DFT results

Task: estimate the PBEsol+DMFT result for a (101)-oriented BaFe₂Si₂ surface (I4/mmm, tetragonal) (7.6 Å film).
Answer: calculated energy band gap 0.00 eV

Task: estimate the rVV10 result for TlGeF2Br (P21/m).
Answer: calculated energy band gap 2.66 eV

Q: What does PBEsol+D3(BJ) give for a (010)-oriented CaBiO₂Cl surface (P2₁/m, monoclinic) (8.2 Å film)?
A: The calculated energy band gap is 3.22 eV.

Task: estimate the DFT-PBEsol result for the (010) surface of Pd3CuZn (Cmcm) (8.3 Å film).
Answer: calculated energy band gap 0.00 eV

Task: estimate the SOGGA result for LaYCu₂Hf₄N₈ (Amm2, orthorhombic) (remark: doubtful: the gap is so narrow that the bands may be crossed or inverted).
Answer: calculated energy band gap 0.10 eV

Task: estimate the DFT-PBEsol result for the (112̄0) surface of pilsenite (Bi₄Te₃) (4.5 Å film).
Answer: calculated energy band gap 0.00 eV

Q: What does DFT-HSE06 give for a (010)-oriented SnGe₄C surface (Cm, monoclinic) (5.7 Å film) (remark: doubtful: the run may have ended in a false, metastable or unconverged electronic or spin state)?
A: The calculated energy band gap is 0.00 eV.

Q: What does DFT-HSE06 give for a (101̄0)-oriented LuPtSn surface (P6̄2m, hexagonal) (12.8 Å film)?
A: The calculated energy band gap is 0.00 eV.

Task: estimate the DFT-PBEsol result for CrCoPt₂ (I4/mmm, tetragonal) (remark: not the ground state).
Answer: calculated energy band gap 0.00 eV

Q: What does DFT-HSE06 give for a free-standing 2D crystal of CaSn₂Br₆ (C2/m, monoclinic) (2 layers)?
A: The calculated energy band gap is 3.31 eV.

Q: What does DFT-PBEsol give for a (010)-oriented ScZrZn₂ surface (Cmcm, orthorhombic) (14.0 Å film)?
A: The calculated energy band gap is 0.00 eV.

Q: What does DFT-HSE06 give for Ag₆Cu (Immm, orthorhombic)?
A: The calculated energy band gap is 0.00 eV.